Simulation summary

crystal; case; theory; remark; principal ¹³⁷Ba hyperfine value (smallest in size) [MHz]; principal ¹³⁷Ba hyperfine value (middle in size) [MHz]; principal ¹³⁷Ba hyperfine value (largest in size) [MHz]
monoclinic HfO2; substitutional Ba on the Hf site neighboring substitutional Ba on the Hf site (Ba_Hf–Ba_Hf), charge -1, spin 1/2, about C1 symmetry, nucleus: Ba with 10 O at 2.32 to 3.31 Å, part of the defect, 2.45 Å from the atom with the most spin; HSE06; "this charge is never the stable one; the isotropic part lacks core polarization"; 39.0; 39.5; 108